First-principles data

RbAuO2 (space group Cmcm) | DD-r2SCANH with spin-orbit coupling | offset of the lowest direct gap above the band gap computed with DD-r²SCANH: 0.50 eV
monoclinic palladium chloride (space group C2/m, monoclinic) | r2SCAN+rVV10 | wavenumber of the strongest IR band: 326 cm⁻¹ | integrated molar absorption coefficient of the strongest IR line: 191 km/mol per formula unit | volume-normalised total infrared band strength: 3.29 km/mol per Å³ | fraction of the total IR intensity in the strongest line: 85 % | highest Γ-point phonon frequency without LO–TO splitting: 326 cm⁻¹
Rb3Mn2F7 (space group I4/mmm) | r2SCAN+U+rVV10 | net magnetization: 0.00 Bohr magnetons per atom
orthorhombic CsLiHfO$_{3}$ (space group Cmcm, orthorhombic) | G₀W₀@r2SCAN (with r2SCAN's spin-orbit coupling added) | theoretical minimum direct band gap (G0W0+SOC): 6.99 eV | lowest direct bandgap relative to the fundamental bandgap (one-shot GW with spin-orbit interaction): 0.09 eV
orthorhombic cobalt tetrafluoride (space group Cccm, orthorhombic) | r2SCAN+U | theoretical bandgap energy: 1.01 eV
tetragonal TaNi$_{3}$ (space group P4/mmm, tetragonal) | DFT (r2SCAN) | net magnetization: 0.00 Bohr magnetons per atom
cubic Ra$_{3}$Bi$_{4}$O$_{12}$ (space group Im$\bar{3}$m, cubic) | DFT (r2SCAN) | heat of formation: -1.68 eV per atom
orthorhombic chromium disilicide (space group Fddd, orthorhombic) | DFT (r2SCAN) | calculated density: 5.18 g/cc | formation energy ΔE$_{cp}$ relative to the most competing phases: 63 meV per atom | E$_{coh}$ per atom: 4.48 eV per atom [measured: CrSi2 (hexagonal, P6222): density = 5 g/cm³ (theoretical density)]
orthorhombic Cs$_{2}$LiPO$_{4}$ (space group Cmc2$_{1}$, orthorhombic), start: r²SCAN | GW (G₀W₀@r2SCAN) | theoretical bandgap energy: 7.65 eV
triclinic CuNi$_{2}$TeO$_{6}$ (space group P$\bar{1}$, triclinic) | DFT (r2SCAN) | max. atomic moment: 1.63 μ_B | J$_{s}$: 0.00 T | magnetic energy difference ΔE = E$_{other}$ − E$_{FM}$ (lowest-energy other order): -29 meV per magnetic atom
triclinic NiMnV$_{2}$O$_{6}$ (space group P1, triclinic) | r2SCAN+U | net magnetization: 0.00 Bohr magnetons per atom
LuSCl (space group Pmmn) | DFT (r2SCAN) | mean atomic volume: 26.4 A^3/atom